Computed values

crystal & space group & case & functional & remark & result \\
\hline
the reaction Ta(HN(CH3)2)(N(CH3)2)4(NH2)* → Ta(N(CH3)2)4(NH2)* + HN(CH3)2* on N-terminated ε-TaN(10-11) & - & - & harmonic transition-state theory on optB88-vdW//rev-vdW-DF2 & the same calculation in rev-vdW-DF2 missed its lab check on barriers & log10 of the rate constant of the forward reaction in s⁻¹ at 200 °C 10.6; log10 of the rate constant of the forward reaction in s⁻¹ at 300 °C 11.1; log10 of the rate constant of the forward reaction in s⁻¹ at 400 °C 11.5; base-10 logarithm of the per-site reverse rate constant in s⁻¹ at 300 °C and unit coverages -11.1 \\
W & Im-3m, cubic & ordered alloy with Cd substituting for 1 of 16 W atoms, W15Cd cell in Pm-3m, no net charge, uniaxial-stress tension in [100], other stress components zero & RPBE & not checked against measurements; earlier instabilities weren't tested & ideal strength in tension (first peak of the true stress vs. strain curve) 20.0 GPa; engineering strain corresponding to the ideal tensile strength 16.4 %; Δσ_ideal/σ_ideal(pure host) -26.9 % \\
amorphous InGaZnO_x (In/Ga/Zn molar ratio 1/3/2) & - & O atom (of those within 4 Å) whose 1s level changes most at interstitial H (charge -1) & r²SCAN ΔSCF & not checked against measurements; a learned potential made the glass; some sites aren't minima in HSE06; some sites include a lasting rearrangement of the glass; most sites probably have a lower form & O 1s binding energy shift scatter (1σ, 31 sites) 0.43 eV \\
WCl2F4 + HCl → WCl3F3 + HF TS (protolysis, gas phase) & - & on the S = 0 spin surface & ωB97X-D3(BJ) & - & imaginary-mode wavenumber (magnitude) 488 1/cm; Hirshfeld group charge Q of the atoms originating from the first reactant -0.02 e \\